* Ir–F bond scission in IrF* to give Ir* and F* on B-modified Ir(211) (16.4 B adatoms per nm²), cell cross-section 1.09 nm^2: r2SCAN+rVV10//rev-vdW-DF2 (remark: the same calculation in rev-vdW-DF2 missed its lab check on clean surfaces' barriers; the saddle has no imaginary mode on a rigid slab; the surface itself rearranges) transition-state energy relative to the adsorbed reactant 0.80 eV, change in transition-state energy from the clean surface, with both energies relative to the gas -0.65 eV
* hafnium atom replacing zirconium in a free-standing 1T-ZrS2 monolayer: r2SCAN+rVV10 (remark: not checked against measurements) formation energy when neutral (from hcp Hf and hcp Zr) -0.01 eV
* gas-phase addition reaction of WO2Cl2 with SiH4 giving WH(O)(SiH3O)Cl2: ωB97M-V//ωB97X-D3(BJ) (remark: not checked against measurements) activation enthalpy at 298 K relative to the separated reactants on the singlet surface 64.5 kJ mol⁻¹
* zinc-blende SiGe in F-43m, V migration by the interstitial mechanism, an ordered alloy, path: the lowest for long-range travel, charge +2: r2SCAN (remark: not checked against measurements) minimum eigenvalue of ΔPij = Pij(saddle) − ⟨Pij(ground state)⟩, averaged over orientations, P being the elastic dipole tensor (positive for expansion) 2.3 eV, second-largest eigenvalue of the migration dipole tensor P_sad − ⟨Pgs⟩, ground state averaged over its orientations, positive sign for dilation 5.5 eV, ΔP_max, largest principal elastic dipole of the transition state after subtracting the orientation-averaged ground-state dipole (positive for dilatation of the crystal) 6.0 eV
* anatase TiO2 in I41/amd, interstitial In, in the lowest form on its migration path: PBEsol (remark: not checked against measurements) lowest diagonal component of the elastic dipole tensor in its principal axes, for charge state +3 and a Fermi level at the valence band edge (positive if it swells the crystal) 25.1 eV, second-largest principal value of the elastic dipole tensor Pij at q = +3 with the Fermi level at the valence band edge (positive sign for expansion) 34.5 eV, elastic dipole tensor, max. principal value (q = +3, EF at VBM, > 0 for expansion) 35.2 eV
* CuAl2-type Ta2Si(101), Ta termination, smooth bare surface, terminated with the top layer 0.34 Å above the next ((Si)) layer, (1×1) surface cell: PBEsol + Boltzmann transport (remark: the same calculation in r2SCAN missed its lab check on pure metals) diffuse scattering fraction 1 - p (0 for specular scattering) 0.777, dρ/d(1/t) per surface in the thick-film limit, averaged over transport directions 26.98 μΩ cm nm, one surface's contribution to (ρ − ρ0)d in a thick film with current along [010] 25.34 μΩ cm nm, one surface's contribution to (ρ − ρ0)d in a thick film with current along [10-1] 28.61 μΩ cm nm, non-specularity 1 − p of electron scattering, unrelaxed geometry (0 if specular) 0.788, (ρ_film − ρ0)·t/2 for a thick film with two identical, totally diffuse surfaces 34.74 μΩ cm nm
* wurtzite AlN doped with 25% Sc on the cation sites, with the dopants aligned in continuous columns along the c axis, Al36Sc12N48 supercell, zero stress, monodomain: PBEsol stiffness coefficient C11 312 GPa, stiffness coefficient C12 148 GPa, stiffness coefficient C13 126 GPa, stiffness coefficient C33 236 GPa, stiffness coefficient C44 99 GPa
* non-crystalline In-Zn oxide of metal composition In:Zn = 5:1, 102 O atoms, non-defective cell, melt-quench realization 2: HSE06 on r2SCAN geometries (remark: such values missed their lab check; a learned potential made the glass) all-site mean magnitude of C_Q (e²qQ/h) for ¹⁷O 3.17 MHz, average absolute nuclear quadrupole coupling constant (C_Q) of ¹⁷O for the 30 sites with 3-fold metal coordination 4.75 MHz, average absolute nuclear quadrupole coupling constant (C_Q) of ¹⁷O for the 71 sites with 4-fold metal coordination 2.54 MHz